LiMn$_2$(PO$_4$)$_2$ in P1 by r2SCAN meta-GGA → ρ$_{calc}$ 3.68 g/cm^3, energy relative to competing phases 24 meV atom⁻¹, E$_{coh}$ 5.23 eV per atom, total DOS at the Fermi energy 0.09 per eV per atom
VF2 in Pa-3 by DFT (PBE) → site magnetic moment (max.) 2.24 μ_B, J$_s$ 0.00 T, energy gain of the FM state over the most stable alternative spin configuration -4 meV per magnetic atom
KCr$_2$O$_4$ in Pmmn by r2SCAN+rVV10 → mean atomic volume 13 Å³ per atom
YPt$_4$Al$_4$ in P4/nmm by r2SCAN meta-GGA → mean atomic volume 17 Å³ per atom
SrAlPbH in P3m1 by r2SCANh → computed band-gap energy 1.1 eV
RbFe(O$_2$)(S$_2$O$_6$) in P2/m by r2SCAN+U → computed band-gap energy 0.8 eV
BeMnF$_4$ in I4$_1$/a by r2SCAN+U → E$_f$ -3.2 eV per atom
TlFeF$_4$ in P4/mmm by r2SCAN+U fit to orders, Monte Carlo → Néel temperature T$_N$ from a fit to the energies of magnetic orderings 232 K